{"compound": "C-type yttrium(III) oxide", "system": "point defect Se(O), in the growth that favours it most, with chemical potentials relative to the elements of -4.2 eV for Se and -6.46 eV for O", "method": "r²SCAN with HSE06 band edges", "remark": "an unsure finite-size correction; not checked against measurements", "formation energy with Fermi level at valence band top (charge +6) [eV]": -4.26, "formation energy with Fermi level at valence band top (charge +5) [eV]": -3.43, "formation energy with Fermi level at valence band top (charge +4) [eV]": -3.12, "formation energy with Fermi level at valence band top (charge +3) [eV]": -1.33}
{"compound": "monoclinic ZrO2", "space_group": "P21/c", "system": "Ba on Zr's site, in the growth that favours it most, with chemical potentials relative to the elements of -5.63 eV for Ba and -9.04 eV for Zr", "method": "r²SCAN with HSE06 band edges", "remark": "not converged with the cell's size; not checked against measurements", "formation energy with Fermi level at valence band top (charge +2) [eV]": 4.54, "formation energy with Fermi level at valence band top (charge +1) [eV]": 4.70, "formation energy with Fermi level at valence band top (charge 0) [eV]": 5.79, "formation energy with Fermi level at valence band top (charge -2) [eV]": 8.42, "formation energy with Fermi level in mid gap [eV]": 3.21}